First-principles data

Compound, System, Theory, Remark, Result
O vacancy near the polar 4H-SiC/SiO2 interfaces (model 3), "a-SiO2/4H-SiC(000-1) C-face, interface 2, 2.3 Å into the a-SiO2, site bonded to 2 Si", HSE, one site in one model; this method missed its lab check, effective correlation energy U (charge +1) -0.80 eV
Ga_Hf near the a-HfO2/a-InGa3Zn2O8 interface, "1.5 Å from interface 2 in a-HfO2, coordinated by 6 O", HISS, one site in one model; includes a wider rearrangement of the stack; involves a charge at which the stack's own anions bond to each other; the same calculation in HSE06 missed its lab check, effective correlation energy U (charge 0) -0.14 eV
N vacancy near the interface of SiO2 on the polar faces of GaN, "0.7 Å deep in GaN from interface 2, the N-polar (000-1) face of GaN in contact with SiO2, coordinated by 3 Ga and 1 Si", HISS, one site in one model; the defect moves or rebonds away from this site; the same calculation in HSE06 missed its lab check, effective correlation energy U (charge +1) 4.34 eV; effective correlation energy U (charge 0) -1.55 eV
O interstitial defect near the interface between SiO2 and the underlying Si3N4, "host a-Si3N4, depth from interface 2: 1.5 Å, bonded neighbors: 3 Si at q = +2, 2 Si at q = -2", r²SCAN, one site in one model; includes a wider rearrangement of the stack; the defect moves or rebonds away from this site; its depth differs with its charge; the same calculation in HSE06 missed its lab check, effective correlation energy U (charge 0) 1.65 eV
O_i near the a-Al2O3/a-SiO2 interface, "d = 4.7 Å from interface 1 into a-Al2O3, first shell: 2 Al / 1 O (charge +1), 3 Al (charge -2)", TASK, one site in one model; includes a wider rearrangement of the stack; the defect moves or rebonds away from this site; not converged with the cell's size; its depth differs with its charge; the same calculation in HSE06 missed its lab check, effective correlation energy U (charge -1) -0.70 eV
H_i near the a-HfO2/a-SiO2 interface, "host a-HfO2, depth from interface 1: 0.1 Å, bonded neighbors: 1 O at q = +1, 1 Si at q = -1", r²SCAN, "one site in one model; includes a wider rearrangement of the stack; the H stays a proton, with its electrons on the stack's own atoms; not converged with the cell's size; the same calculation in HSE06 missed its lab check", effective correlation energy U (charge 0) -2.89 eV
Ti_i near the SiO2/Si(001) interface in model 2, "1.0 Å into the Si from interface 1, bonded to 3 O + 1 Si at charge +2, bonded to 3 O + 1 Si at charge -1", HISS, one site in one model; not converged with the cell's size, effective correlation energy U (charge +1) 2.63 eV
W-on-Hf substitution near the interface between an amorphous HfO2 overlayer and a WSe2 monolayer, "3.4 Å from interface 1 in a-HfO2, coordinated by 6 O", HISS, one site in one model; the same calculation in HSE06 missed its lab check, effective correlation energy U (charge +1) 0.80 eV; effective correlation energy U (charge 0) 1.11 eV; effective correlation energy U (charge -1) 0.77 eV
a Ga vacancy near the interface of SiO2 on the polar faces of Al0.25Ga0.75N, "0.8 Å into the Al0.25Ga0.75N from interface 1, the metal face, (0001), of Al0.25Ga0.75N against SiO2, at a site bonded to 3 N + 1 O", TASK, one site in one model; includes a wider rearrangement of the stack; the same calculation in HSE06 missed its lab check, effective correlation energy U (charge +1) 0.39 eV